Calculated properties

* Mg3Ir3Si8 (F-43m), (110) surface, ending in MgSi2 over 2 Ir and 4 Si: r2SCAN meta-GGA mean in-plane tensile surface stress 0.4 N/m
* BaAg3Al2(100) surface (Cmcm), terminated by a half-occupied layer of BaAg over AgAl: r2SCAN meta-GGA mean in-plane tensile surface stress 0.8 N/m
* Ba2Pd5In4(010) surface (Fmmm), terminated by a half-occupied layer of Ba2Pd over 2 In: r2SCAN meta-GGA mean in-plane tensile surface stress 1.0 N/m
* Zr2CoH5(100) surface (P4/ncc), terminated by H over Zr: r2SCAN meta-GGA mean in-plane tensile surface stress 0.7 N/m
* PrZnSbO (P4/nmm), (001) surface, ending in half a plane of Zn over Sb: r2SCAN meta-GGA (remark: 4f levels left out) mean in-plane tensile surface stress -0.3 N/m
* Na6Be8O11 (P-1), (10-1) surface, ending in Na over Na and O: r2SCAN meta-GGA mean in-plane tensile surface stress -0.2 N/m
* Y2Zn3Ge(111) surface (Fmmm), terminated by 2 Zn over 2 Y: r2SCAN meta-GGA mean in-plane tensile surface stress 0.8 N/m
* YCu2Si2(103) surface (I4/mmm), terminated by Cu over Si: r2SCAN meta-GGA mean in-plane tensile surface stress 0.5 N/m
* Cu2Si (Immm), (001) surface, ending in half a plane of Si over Cu: r2SCAN meta-GGA mean in-plane tensile surface stress 4.0 N/m
* Ba5In2Al2IrO13Cl(0001) surface (P63/mmc), terminated by a half-occupied layer of BaOCl over Al: r2SCAN meta-GGA mean in-plane tensile surface stress 0.6 N/m
* MnHfSb2O8 (Cmmm), (130) surface, ending in half a plane of Sb over 2 O: r²SCAN+U mean in-plane tensile surface stress 2.5 N/m
* Y3Si(001) surface (Pnma), terminated by Si over Y: r2SCAN meta-GGA mean in-plane tensile surface stress -0.7 N/m
* Ta3Pd2 (I4/mmm), (001) surface, ending in Pd over Ta: r2SCAN meta-GGA mean in-plane tensile surface stress 2.2 N/m
* YAlGe(010) surface (Cmcm), terminated by a half-occupied layer of Al over Ge: r2SCAN meta-GGA mean in-plane tensile surface stress 0.3 N/m
* Ta3Mo5(011) surface (Immm), terminated by a half-occupied layer of Ta over Mo, Mo, Ta, Mo and Ta: r2SCAN meta-GGA mean in-plane tensile surface stress 2.6 N/m
* Cs2In2(Te4O10)(TeO3)2(010) surface (P-1), terminated by Te over O: r2SCAN meta-GGA mean in-plane tensile surface stress 0.3 N/m
* monoclinic copper(II) fluoride(100) surface, terminated by F over Cu: r2SCAN meta-GGA mean in-plane tensile surface stress 0.6 N/m
* Rb2BiMoO4(PO4) (Ibca), (001) surface, ending in 2 O over Mo: r2SCAN meta-GGA mean in-plane tensile surface stress 0.1 N/m
* tricadmium silicate (Cd3SiO5) (P4/nmm), (001) surface plane, terminated by a half-occupied layer of Cd over O: r2SCAN meta-GGA mean in-plane tensile surface stress -1.5 N/m
* RuRhZnSn(110) surface (F-43m), terminated by RuRhZnSn over RuRhZnSn: r2SCAN meta-GGA mean in-plane tensile surface stress 3.1 N/m
* L21 Fe2TiSn(100) surface, terminated by a half-occupied layer of Fe over TiSn: r2SCAN meta-GGA mean in-plane tensile surface stress 1.7 N/m
* HfRh4Zn2Ga (P4/mmm), (001) surface, ending in half a plane of ZnGa over 2 Rh: r2SCAN meta-GGA mean in-plane tensile surface stress 2.1 N/m
* Al2WO6(101) surface (P42/mnm), terminated by O over Al, O, O and W: r2SCAN meta-GGA mean in-plane tensile surface stress -2.3 N/m
* Ca2MnPt3(0001) surface (R-3m), terminated by a half-occupied layer of Mn over Ca: r2SCAN meta-GGA mean in-plane tensile surface stress 2.1 N/m
* praseodymium oxytelluride (Pr2O2Te) (I4/mmm), (001) surface plane, terminated by a half-occupied layer of Te over Pr: r2SCAN meta-GGA (remark: 4f levels left out) mean in-plane tensile surface stress 0.2 N/m
* Ag2HgGeSe4(110) surface (I-42m), terminated by a half-occupied layer of Ag over Se: r²SCAN+rVV10 mean in-plane tensile surface stress 0.4 N/m
* DyZn2 (Imma), (011) surface, ending in DyZn over Zn: r2SCAN meta-GGA mean in-plane tensile surface stress 0.9 N/m
* Er (P63/mmc), (0001) surface, ending in Er over Er: r2SCAN meta-GGA mean in-plane tensile surface stress 0.9 N/m
* YAgSn2S4 (P2/m), (10-1) surface, ending in half a plane of AgSn over S: r2SCAN meta-GGA mean in-plane tensile surface stress -0.4 N/m
* Ba6NiPd(10-10) surface (P-31c), terminated by a half-occupied layer of Ba4Ni2 over Ba4Pd: r2SCAN meta-GGA mean in-plane tensile surface stress 0.0 N/m
* ZnPdGaO4(110) surface (C2/m), terminated by a half-occupied layer of Pd over Zn: r2SCAN meta-GGA mean in-plane tensile surface stress 0.4 N/m
* antiperovskite Ti3InC(110) surface, terminated by a half-occupied layer of Ti over TiInC: r2SCAN meta-GGA mean in-plane tensile surface stress 1.2 N/m